r²SCAN gives Cr2Ni5Ir (space group Pbam, #55) a Cr–Ni nearest-neighbor distance of 2.49 Å, a first-neighbor distance r(Ni–Ni) of 2.50 Å and a Ni–Ir nearest-neighbor distance of 2.54 Å.
r²SCAN gives Ca4Pt2Zn3 (space group C2/m) a Pt–Zn nearest-neighbor distance of 2.57 Å and a Ca–Pt nearest-neighbor distance of 2.88 Å.
r²SCAN predicts that LiBaGaO3 (space group Cmcm, #63) has a Ga–O nearest-neighbor distance of 1.87 Å, a Li–O nearest-neighbor distance of 1.94 Å and a Ba–O nearest-neighbor distance of 2.75 Å.
r²SCAN predicts that Rb2BaTa2O7 (space group I4/mmm) has a Ta–O nearest-neighbor distance of 1.84 Å, a Ba–O nearest-neighbor distance of 2.84 Å and a Rb–O nearest-neighbor distance of 2.88 Å.
r²SCAN+rVV10 gives K3SmTb2S6 (space group C2/m, #12) a Tb–S nearest-neighbor distance of 2.77 Å, a Sm–S nearest-neighbor distance of 2.81 Å and a K–S nearest-neighbor distance of 3.15 Å.
r²SCAN predicts that Heusler LiNi2Sn has a Li–Ni nearest-neighbor distance of 2.57 Å and a Ni–Sn nearest-neighbor distance of 2.57 Å.
r²SCAN gives ScFeRhSi2 (space group I-4m2, #119) a Fe–Si nearest-neighbor distance of 2.31 Å, a Rh–Si nearest-neighbor distance of 2.31 Å and a Sc–Si nearest-neighbor distance of 3.02 Å.
r²SCAN+rVV10 gives BaSr2InO (space group P4/mmm) a Sr–O nearest-neighbor distance of 2.59 Å, a Ba–O nearest-neighbor distance of 2.75 Å and a Ba–In nearest-neighbor distance of 3.66 Å.